First-principles data

AsBMg4Se4 [P4/mmm] by r2SCAN+rVV10 => formation energy -1.1 eV/atom
NO4P [P21] by r2SCAN+rVV10 => theoretical least direct gap 2.12 eV
copper molybdenum oxide Cu2MoO5 [C2/c] by r2SCAN => shear modulus 19 GPa, Young's modulus 54 GPa
Li2Lu3Si3 [Cmcm] by r2SCAN => formation energy -0.6 eV/atom